- NiPd3Si4 [Pmc21, #26]: DFT (r2SCAN) density 7.25 g/cm³, energy above competing phases 27 meV/atom, cohesive energy 4.94 eV/atom, states at Fermi level 0.25 per eV per atom
- Mo3Ru [Pm-3n, #223]: DFT (r2SCAN) density 10.60 g/cm³, energy above competing phases 68 meV/atom, cohesive energy 5.73 eV/atom, states at Fermi level 1.00 per eV per atom
- K3CaMg5Al3P8 [P1]: DFT (r2SCAN) density 2.22 g/cm³, energy above competing phases 28 meV/atom, cohesive energy 3.43 eV/atom
- LiCrSiO4 [Imma, #74]: r²SCAN+U density 3.91 g/cm³